{"compound": "pristine Mo(110)", "system": "reaction C2H5S* + H2 → EtSH + H* at a full inhibitor layer of ethanethiol (bound by EtSH → C2H5S* + ½ H2; 5.9 per nm²), 1.54 nm² cell, gas at 10 Pa", "method": "transition-state theory on r2SCAN+rVV10", "remark": "this method missed its lab check on layers' densities and losses; a higher saddle may lie on the way; an unconfirmed saddle; the loss may only thin the layer; with estimated vibrations", "log10 of the net rate per site in s⁻¹, ignoring competing reactions (150 °C)": -11.3, "log10 of the net rate per site in s⁻¹, ignoring competing reactions (250 °C)": -7.6, "log10 of the net rate per site in s⁻¹, ignoring competing reactions (350 °C)": -5.3, "log10 of the net rate per site in s⁻¹, ignoring competing reactions (450 °C)": -3.7}
{"compound": "a-Si3N4 with an areal density of 4.3 per nm² for NH2 and 4.3 per nm² for NH", "system": "hexafluoroacetylacetone (enol) adsorbed, 1.16 nm² cell", "method": "r2SCAN+rVV10", "remark": "one patch of a glass that a learned potential made; the slab has a lower form", "change in the cell's dipole moment on adsorption (positive if its positive end points outward) [e Å]": -0.26, "zero-point correction to the adsorption energy [eV]": 0.02, "harmonic entropy of adsorption (250 °C, 1 bar) [J/(mol K)]": -194}